DFT results

1. MoTcZr₂ (space group Fm3̄m): linear response in r2SCAN electron-phonon interaction constant λ 0.84